First-principles data

crystal & space group & case & theory & remark & formation energy from the elements [eV atom⁻¹] & experimental value \\
\hline
3R-niobium disulfide & #160 & - & DFT-LDA & doubtful: it includes the strain energy of another functional's geometry & -1.33 & NbS2 (phase not stated): formation enthalpy -356 kJ/mol (298.15 K) \\
Ti4CoCuAl4 & #99 & 2/2 superlattice & optB88-vdW & doubtful: it includes the strain energy of another functional's geometry & -0.41 & - \\
CoRuNiAl & P4/mmm & 2 + 2 superlattice & r2SCAN meta-GGA & doubtful: it includes the strain energy of another functional's geometry & -0.19 & - \\
Pd4GeSi & P4/mmm & - & MACE-MPA-0 (machine-learned potential) & - & -0.55 & - \\
D019 MoIr3 & - & - & DFT-LDA & doubtful: it includes the strain energy of another functional's geometry & -0.35 & - \\
In2BPBi2 & #119 & - & vdW-DF-cx & doubtful: it includes the strain energy of another functional's geometry & 0.35 & - \\
MnFePtNi3 & Pmmm & 1 + 1 superlattice & PET-OMat-S (machine-learned potential) & - & -0.06 & - \\
PdCd2Cu2Au2 & #25 & 1/1 superlattice & r2SCAN meta-GGA & - & -0.09 & - \\